Simulation summary

crystal; space group; theory; remark; optical absorption edge at 1 μm⁻¹ (direct transitions only) [eV]; calculated blueshift of the absorption onset from the bandgap [eV]; optical absorption edge at 10 μm⁻¹ (direct transitions only) [eV]; α_direct at λ = 589 nm [per μm]; photovoltaic efficiency limit of a 0.5 μm film from direct optical transitions [%]
triclinic C₁₂H₁₄N₄S₂; P1̄, #2; r2SCAN+rVV10 shifted to the HSE06 gap; -; 3.91; 0.10; 4.64; 0.00; 0.1
monoclinic Ac2 Pm1 S6 Tl3; C2/m, #12; r2SCAN+rVV10 shifted to the HSE06 gap; 4f levels left out; 3.21; 0.58; 3.89; 0.00; 3.2
tetragonal tristrontium aluminate; I4/mmm, #139; r2SCAN shifted to the HSE06 gap; -; 4.62; 0.98; 5.71; 0.00; 0.0
triclinic C₂₂H₂₆Cl₂N₆Pd; P1̄, #2; r2SCAN+rVV10 shifted to the HSE06 gap; -; 4.19; 0.13; 4.28; 0.00; 0.0